r²SCAN run on Hf3CoS6 [#148] finished: mean atoms-in-molecules (AIM) charge on Co = 0.74 e, mean atoms-in-molecules (AIM) charge on Hf = 2.11 e, mean atoms-in-molecules (AIM) charge on S = -1.18 e
r2SCAN+rVV10 run on C4H10Cl2N2NiO2 [P21/c] finished: mean atoms-in-molecules (AIM) charge on N = -1.37 e, mean atoms-in-molecules (AIM) charge on H = 0.32 e, mean atoms-in-molecules (AIM) charge on Ni = 1.33 e, mean atoms-in-molecules (AIM) charge on C = 0.52 e, mean atoms-in-molecules (AIM) charge on O = -1.22 e, mean atoms-in-molecules (AIM) charge on Cl = -0.70 e
r2SCAN+rVV10 run on CaKSbS4 [#11] finished: mean atoms-in-molecules (AIM) charge on K = 0.85 e, mean atoms-in-molecules (AIM) charge on Ca = 1.56 e, mean atoms-in-molecules (AIM) charge on Sb = 1.64 e, mean atoms-in-molecules (AIM) charge on S = -1.01 e
r²SCAN run on In6MgBa [#123] finished: mean atoms-in-molecules (AIM) charge on Ba = 1.26 e, mean atoms-in-molecules (AIM) charge on Mg = 1.40 e, mean atoms-in-molecules (AIM) charge on In = -0.44 e
r²SCAN run on AuTi4SbN2 [#187] finished: mean atoms-in-molecules (AIM) charge on Ti = 1.52 e, mean atoms-in-molecules (AIM) charge on Au = -1.23 e, mean atoms-in-molecules (AIM) charge on Sb = -0.96 e, mean atoms-in-molecules (AIM) charge on N = -1.94 e
r²SCAN run on TiRh5As [P4/mmm] finished: mean atoms-in-molecules (AIM) charge on Ti = 1.59 e, mean atoms-in-molecules (AIM) charge on Rh = -0.33 e, mean atoms-in-molecules (AIM) charge on As = 0.07 e
r²SCAN run on Ga9Co4La11 [#65] finished: mean atoms-in-molecules (AIM) charge on La = 1.16 e, mean atoms-in-molecules (AIM) charge on Co = -0.97 e, mean atoms-in-molecules (AIM) charge on Ga = -0.98 e
r²SCAN run on UBiCsO6 [#74] finished: mean atoms-in-molecules (AIM) charge on Cs = 0.92 e, mean atoms-in-molecules (AIM) charge on Bi = 2.65 e, mean atoms-in-molecules (AIM) charge on U = 3.04 e, mean atoms-in-molecules (AIM) charge on O = -1.10 e